DFT results

Task: estimate the HSE06 result for a neutral Sn-on-Ge antisite in Sn2Ge3SiN8 (space group R3m) (28-atom cell, from the pure elements) (remark: doubtful: it includes the strain energy of another functional's geometry).
Answer: formation energy 0.83 eV

Q: What does PBEsol give for a V_Mg^× center (site 2 of 5) in tetragonal CaMg14Zr (space group No. 123) (32-atom cell, μi = μi(pure element))?
A: The formation energy is 0.87 eV.

Q: What does MS-B86bl give for a V_C^× center in tetragonal Ti3CN2 (space group No. 129) (48-atom cell, μi = μi(pure element)) (remark: doubtful: it includes the strain energy of another functional's geometry)?
A: The formation energy is 1.09 eV.

Task: estimate the r2SCAN+D3(BJ) result for a V_O^× center (site 4 of 4) in triclinic NaMoO2 (space group No. 2) (32-atom cell, μi = μi(pure element)).
Answer: formation energy 5.69 eV